First-principles data

Within r²SCAN, NbKF₆ (102) (space group P4₂/mcm, No. 132) (top layer F, then F and F, from the bulk band edges) is found to have an E_vac − E_CBM of 3.92 eV.

The (001) surface of Ba3PtS2 (space group Immm) (ending in half a plane of BaPt over BaS, from the bulk band edges) was studied in HSE06, where its E_vac − E_CBM equals 1.83 eV.

Ti₂CaSrO₆ (100) (space group Pmc2₁, No. 26) (top layer O, then Ti, from the bulk band edges) was studied in HSE06, where its E_vac − E_CBM equals 3.53 eV.

Within HSE06, MgBa₂Ge₂O₇ (100) (space group P4̄2₁m, No. 113) (top layer O, then Ba, from the bulk band edges) is found to have an E_vac − E_CBM of 2.35 eV.

SrP₇ (102̄) (space group P2₁/c, No. 14) (top layer Sr, then P, from the bulk band edges) was studied in r²SCAN, where its E_vac − E_CBM equals 2.80 eV.

Within HSE06, 2H-InCuO₂ (101̄2) (top layer O, then CuO, from the bulk band edges) is found to have an E_vac − E_CBM of 3.97 eV.

beta-Ni₂P₂O₇ (010) (top layer Ni, then 2 O, from the bulk band edges) was studied in r²SCAN+U, where its E_vac − E_CBM equals 3.15 eV.

Rb₃NpO₄(OH)₂·H₂O (001) (space group P2₁/c, No. 14) (top layer Rb, then O, from the bulk band edges) was studied in r²SCAN, where its E_vac − E_CBM equals 3.16 eV.

Within r²SCAN, SnLa₃O₆ (0001) (space group R3̄, No. 148) (top layer a half-occupied layer of Sn, then 3 O, from the bulk band edges) is found to have an E_vac − E_CBM of 1.40 eV.

RhZnF₅ (111̄) (space group C2/c, No. 15) (top layer a half-occupied layer of Rh, then F, from the bulk band edges) was studied in r²SCAN, where its E_vac − E_CBM equals 5.93 eV.

Within r²SCAN+rVV10, InAsSe (001) (space group Pnma, No. 62) (top layer Se, then In, from the bulk band edges) is found to have an E_vac − E_CBM of 4.36 eV.

The (111) surface of ThRhSb (space group F-43m) (ending in Th over Rh, from the bulk band edges) was studied in r²SCAN+rVV10, where its E_vac − E_CBM equals 2.08 eV.

Within HSE06, the (101) surface of Ga4SnSb2Se (space group I-42m) (ending in half a plane of Sn over Ga, from the bulk band edges) is found to have an E_vac − E_CBM of 3.97 eV.

TiSi₂O₆ (100) (space group C2/c, No. 15) (top layer O, then Ti, from the bulk band edges) was studied in r²SCAN, where its E_vac − E_CBM equals 4.51 eV.

57R-SiC (101̄4) (space group R3m, No. 160) (top layer Si (out of Si₄C₄), then C (out of SiC), Si (out of SiC), a half-occupied layer of Si₄C₄, 2 C (out of SiC₂), 2 Si, C, Si, a half-occupied layer of C, SiC (out of Si₂C) and Si, from the bulk band edges) was studied in r²SCAN, where its E_vac − E_CBM equals 3.62 eV. In experiments on SiC (4H, P63mc), the electron affinity is 3.17 eV.

AgAsS (010) (space group Pnma, No. 62) (top layer AgAsS, then AgAsS, from the bulk band edges) was studied in HSE06, where its E_vac − E_CBM equals 4.69 eV.